First-principles data

formula & space group & case & functional & cell volume per atom [Å³ per atom] \\
\hline
In$_2$NAs & P3m1 & - & LAK & 22.5 \\
Mo$_4$NiPtAg$_2$ & Pmm2 & SL with (m, n) = (2, 2) & MACE-MPA-0 (machine-learned potential) & 15.4 \\